DFT results

Formula & Space group & Case & Theory & Remark & Result \\
\hline
interstitial O in amorphous In-Ga-Zn-O with an In:Ga:Zn atomic ratio of 2:3:1 & - & - & HISS & a learned potential made the glass; not checked against measurements; it may sooner change its charge at some sites; a lower hop is often missed & standard deviation over sites of the lowest single-hop barrier (charge -2, the spare oxide ion moves on) 0.32 eV \\
gallium phosphide GaP & - & Sn atom occupying a P lattice site (Sn(P)), net spin moment: 1 μB for charge 0, 0 μB for charge -1 & HISS & such values missed their lab check & vertical emission energy if radiative (electron capture at charge 0) 1.54 eV; vertical photoionization energy (electron release from charge -1) 2.12 eV; vertical emission energy if radiative (hole capture at charge -1) 0.42 eV; vertical photoionization energy (hole release from charge 0) 1.00 eV \\
tetragonal P4mm BaTiO₃(001) ferroelectric capacitor with Pt(001) electrodes under short-circuit boundary conditions & - & 17 cation planes, BaO-ended, fcc Pt electrodes strained onto the film, abrupt monodomain, outermost top-interface cations all exchanged for Sr, P oriented away from the top interface, counting starts at the interface the polarization points away from & r2SCAN+rVV10 & not checked against measurements & out-of-plane polar cation-anion offset in cation plane 13 0.14 Å; out-of-plane polar cation-anion offset in cation plane 14 0.15 Å; out-of-plane polar cation-anion offset in cation plane 15 0.15 Å; out-of-plane polar cation-anion offset in cation plane 16 0.14 Å; out-of-plane polar cation-anion offset in cation plane 17 0.17 Å \\
MoF₆ on anatase TiO₂(101) fluorinated to 5.2 nm⁻² terminal F plus 5.2 nm⁻² bridging F & - & adsorbed without dissociation, 0.86/nm² & rev-vdW-DF2//r2SCAN+rVV10 & not checked against measurements & adsorption energy (negative if bound) -0.21 eV \\
single Cr atom adsorbed on Al(110) & - & - & DFT-PBEsol & the same calculation in r2SCAN+rVV10 missed its lab check on metal adatoms; the adatom is metastable, as it's lower once it enters or rearranges the surface & adsorption energy from the free atom (negative if bound) -3.306 eV \\
hexagonal La₂O₃ & P3̄m1, #164 & O self-interstitial paired with an Al atom occupying a La lattice site (Oᵢ–Al(La)), charge -2, atom: O with 6 La at 2.44 to 2.76 Å and 8 O at 2.62 to 3.12 Å, part of the defect & HSE06 ΔSCF on r2SCAN geometries & such values missed their lab check & core-level O 1s binding-energy shift (relative to the mean over O's sites in the perfect crystal) -1.09 eV \\
Si₃N₄ & P31c, #159 & α-Si₃N₄ structure type, [0001] uniaxial tensile loading, transverse and shear stresses relaxed & DFT-r2SCAN & - & true tensile stress (at 15% tensile strain) 48.5 GPa; true tensile stress (at 17.5% tensile strain) 53.3 GPa; true tensile stress (at 20% tensile strain) 57.2 GPa; true tensile stress (at 22.5% tensile strain) 60.2 GPa; true tensile stress (at 25% tensile strain) 61.6 GPa; true tensile stress (at 27.5% tensile strain) 61.0 GPa \\
amorphous 3:1:2 indium-gallium-zinc oxide & - & O atom (bonded to 3 In and 1 Zn; 3.54 Å from the defect) at an O vacancy with one H 2.0 Å away (charge -1; as H on metal; the missing O was bonded to 3 In; the metals nearest to the vacant site are In at 1.7 Å, In at 1.7 Å, In at 2.2 Å, Ga at 3.6 Å and Ga at 3.6 Å) & DFT-r2SCAN & such values missed their lab check; a learned potential made the glass; metals trap two of the electrons, and in HSE06 such forms are almost never as stable as charge +1 & quadrupole coupling C_Q of ¹⁷O -1.62 MHz; field-gradient asymmetry η 0.78 \\
complexation equilibrium [Ba(H₂O)₉]²⁺ + C₅H₇O₂⁻ ⇌ [Ba(C₅H₇O₂)(H₂O)₇]⁺ + 2 H₂O in water & - & ligand, in any protonation state: acetylacetonate & r2SCAN-D4/SMD//B3LYP-D4 with no outer waters & the same calculation in ωB97M-V/SMD missed its lab check; the method's mean absolute error on like measurements is 10.1 log units & log10 of the binding constant at 25 °C 4.9 \\
Al₇BN₈ & Cm, #8 & Ru atom occupying an Al lattice site (Ru(Al)), atomically ordered alloy, substitution at the 4b Wyckoff site, 4 neighbouring N atoms, average site–N distance 1.90 Å & DFT-HSE06 & - & emission width at 300 K (electron capture at charge +1) 0.67 eV \\
alpha-quartz SiO₂ & P3₂21, #154 & Os atom occupying a Si lattice site (Os(Si)), charge -1, spin 3/2, about C2 symmetry, nucleus: Si with 4 O at 1.60 to 1.62 Å, 3.03 Å from the atom with the most spin, mean of 2 alike & r2SCAN on HSE06 geometries & - & net spin on the atom (in its Voronoi cell) 0.008 electrons \\
reaction Al(C2H5)3* → Al(C2H5)2* + C2H5* on Al-terminated γ-TiAl(110) precovered with 8.8 CH3 per nm² & - & simulation cell of 1.37 nm² in the surface plane & optB88-vdW//rev-vdW-DF2 & the same calculation in rev-vdW-DF2 missed its lab check on clean surfaces' barriers; the layer has a lower arrangement that the search missed; the surface itself rearranges; the search may have missed a lower arrangement of the layer; may include a further rebuilding of the surface; the layer is metastable; it binds differently on the clean surface & energy of the transition state less that on the clean surface, both relative to the gas 1.92 eV \\